Computed values

| Crystal | Symmetry | System | Functional | Remark | Result |
|---|---|---|---|---|---|
| monoclinic Ga₆Te₄SeS | Cm, #8 | nanosheet, number of layers: 2 | r²SCAN+D3(BJ) | doubtful | ionization energy 5.50 eV |
| BeZn3S4 | P-43m | neutral S vacancy, 32-atom cell | B1WC | - | calculated largest spacing between adjacent energy levels near the Fermi level 3.667 eV; calculated ε(lowest unoccupied) − ε(highest occupied) 3.667 eV |
| tetragonal KLiCrO₄(100) surface | I4̄, #82 | film thickness 11.0 Å | PET-MAD-S 1.6 (machine-learned potential) | - | specific surface energy 0.18 J m-2 |
| SnGe7Se7Te | Pmm2 | neutral Sn-on-Ge antisite (site 4 of 5), 32-atom cell, from the pure elements | revTPSS | doubtful: it includes the strain energy of another functional's geometry | E_f -0.23 eV |
| tetragonal Fe₆GaSi | P4/mmm, #123 | Os replacing Fe (site 2 of 3), dopant: Os, 8.33% | HLE17 | - | near-Fermi-level density of states (DOS, window half-width ≈ 0.4 eV) 0.779 states/eV per atom; spin polarization near EF -58.54 %; net magnetic moment of the simulation cell (spin only) 27.42 μ_B; maximum spin magnetic moment on a single atom 2.599 μ_B |
| monoclinic Ca₂RhF₈(001) surface | C2/m, #12 | film thickness 8.5 Å | HSE06 hybrid DFT | - | CBM depth below vacuum 5.53 eV |
| orthorhombic GeSi₅ | C222, #21 | neutral H in an interstitial position, periodic cell with 48 atoms | HSE06 hybrid DFT | - | calculated largest spacing between adjacent energy levels near the Fermi level 0.977 eV; calculated ε(lowest unoccupied) − ε(highest occupied) 0.000 eV |
| Mo12IrNiAl2 | Pmm2 | neutral Al vacancy (site 1 of 2), 32-atom cell | DFT (PBEsol) | doubtful: the average over energy may be far from the value at the Fermi level itself, and can even change the other way | near-Fermi-level density of states (DOS, window half-width ≈ 0.4 eV) 0.866 states/eV per atom |
| monoclinic CuCrO₄ | C2/c, #15 | - | DFT (PBEsol) | - | near-Fermi-level density of states (DOS, window half-width ≈ 0.4 eV) 0.275 states/eV per atom |
| fcc Rh | - | - | vdW-DF-C09 | - | near-Fermi-level density of states (DOS, window half-width ≈ 0.4 eV) 1.420 states/eV per atom |
| orthorhombic TiCoGe(100) surface | Pnma, #62 | film thickness 9.2 Å | r2SCAN meta-GGA | - | specific surface energy 2.21 J m-2 |
| Bi₅SbSe₃Te₆ | - | nanosheet | r²SCAN+rVV10 | doubtful | ionization energy 5.66 eV |
| B2 MnPd | - | Si replacing Pd, 1/16 substitution | DFT (PBEsol) | - | near-Fermi-level density of states (DOS, window half-width ≈ 0.4 eV) 0.648 states/eV per atom; net magnetic moment of the simulation cell (spin only) 0.000 μ_B; maximum spin magnetic moment on a single atom 3.821 μ_B |
| ZrCoBC | P4/nmm | - | DFT (PBEsol) | - | calculated energy gap 0.00 eV |
| rhombohedral CaNi₄O₈ | R3̄m, #166 | P replacing O (site 2 of 2), dopant: P, 12.5% | PBEsol+DMFT | doubtful: the cells may differ in a second way, such as a distortion that only some of them made, so their differences needn't come from the stated change | largest screened d-shell local moment in the paramagnetic phase 0.937 μ_B; maximum instantaneous local moment of a d shell 1.370 μ_B |
| tetragonal ordered ZrIn₀.₅Al₀.₅ | I4/mmm, #139 | Cd replacing Al, 1/8 substitution | r2SCAN meta-GGA | - | near-Fermi-level density of states (DOS, window half-width ≈ 0.4 eV) 0.639 states/eV per atom |
| tetragonal EuPdGe₃(100) surface | I4mm, #107 | film thickness 8.9 Å | DFT (PBEsol) | - | WF 4.14 eV |
| BaMg₂Ge₂ | - | film, in (100) orientation,, slab thickness of about 9 Å | vdW-DF3-opt2 | - | WF 3.37 eV |
| tetragonal Sc₁₂TiAl₃ | P4/mmm, #123 | - | r²SCAN+SOC | - | near-Fermi-level density of states (DOS, window half-width ≈ 0.4 eV) 1.273 states/eV per atom |
| L12-ordered Fe₃Pt | - | Cr replacing Pt, 1/8 substitution | PBEsol+DMFT | - | largest screened d-shell local moment in the paramagnetic phase 2.239 μ_B; maximum instantaneous local moment of a d shell 3.019 μ_B |
| monoclinic ScMoO₄F | C2/m, #12 | - | HSE06 hybrid DFT | - | average volume per atom 17.2 A^3/atom |
| Mg3Ir2RhIn3 | P-62m | neutral B interstitial, 27-atom cell | BLYP | - | near-Fermi-level density of states (DOS, window half-width ≈ 0.4 eV) 0.403 states/eV per atom |
| triclinic Cs₃YF₆ | P1̄, #2 | neutral F vacancy (site 3 of 3), periodic cell with 30 atoms | HSE06 hybrid DFT | doubtful: the result may have an error that comes from the set-up or the analysis | maximum spin magnetic moment on a single atom 0.042 μ_B |
| tetragonal ordered Hf₀.₂Ti₀.₈C | I4/m, #87 | - | r²SCAN-L | doubtful: it includes the strain energy of another functional's geometry | formation energy from the elements -0.99 eV per atom |
| orthorhombic ZrMoO₄ | Cmmm, #65 | - | DFT (PBEsol) | - | near-Fermi-level density of states (DOS, window half-width ≈ 0.2 eV) 0.341 states/eV per atom; spin polarization near EF 96.46 %; arithmetic mean of the Voigt and Reuss shear moduli 86.71 GPa; Young's modulus (Voigt–Reuss–Hill average) 230.7 GPa; maximum spin magnetic moment on a single atom 1.228 μ_B; Poisson's ratio from the Hill-averaged bulk and shear moduli 0.330 |
| hexagonal Ti₄AuGaC₂(112̄0) surface | P6̄m2, #187 | film thickness 7.6 Å | AM05 | doubtful: it includes the strain energy of another functional's geometry | specific surface energy 2.49 J m-2 |
| rhombohedral Ti₆Co₇ | R3̄m, #166 | - | MEAM (force field) | without LO-TO splitting | highest Γ-point phonon frequency 385 cm^-1 |
| monoclinic Sr₆SeTe₅(010) surface | C2/m, #12 | film thickness 13.9 Å | EV93 | - | calculated lowest direct bandgap 1.924 eV |
| rhombohedral VTe₂H | R3m, #160 | neutral vanadium vacancy, periodic cell with 28 atoms | TPSS | doubtful: the moment doesn't fit the electron count, so bands are partly filled on this k-mesh | calculated ε(lowest unoccupied) − ε(highest occupied) 0.000 eV |
| L10 VIr | - | Mo replacing vanadium, 1/16 substitution | TM | doubtful: it includes the strain energy of another functional's geometry | substitution energy E_sub 0.48 eV |
| tetragonal ordered SrS₀.₂Se₀.₈ | I4/mmm, #139 | neutral Sr vacancy (next to 4 S and 2 Se), 30-atom cell, chemical potentials of the pure elements | r2SCAN meta-GGA | - | E_f 7.71 eV |
| monoclinic Sb₄ScBi₃Se₆Te₆ | Pm, #6 | - | r²SCAN+D3(BJ) | - | mean nearest-neighbour (NN) distance of scandium for a coordination number of 6 2.856 Å; mean nearest-neighbour (NN) distance of bismuth for a coordination number of 6 2.994 Å |